Calculated properties

## InGaZnO4 in the amorphous state, O atom (bonded to 1 Ga and 2 Zn; to 2 Ga and 1 Zn without the defect; 3.43 Å from the defect) at interstitial H (charge -1; as a hydroxyl; nearest metals Ga at 2.5 Å, In at 2.7 Å, In at 2.9 Å, In at 2.9 Å and Zn at 3.0 Å)
LAK on r2SCAN geometries results
remark: such values missed their lab check; a learned potential made the glass; it may ionize in a larger cell; metals trap two of the electrons, and in HSE06 such forms are almost never as stable as charge +1; includes a lasting rearrangement of the glass
NQCC C_Q for ¹⁷O: 5.28 MHz